Simulation summary

HSE06 gives Zn3BeO4 [No. 121] a volume of 10.4 Å³/atom. r2SCAN gives CuAl2S4 [Fd-3m] a volume of 17.3 Å³/atom.